DFT results

formula, space group, functional, remark, density of states within about 0.2 eV of the Fermi energy [states/eV per atom]
rhombohedral NiSi₄Zr, R3̄m, HSE12s, "doubtful: the average over energy may be far from the value at the Fermi level itself, and can even change the other way", 0.227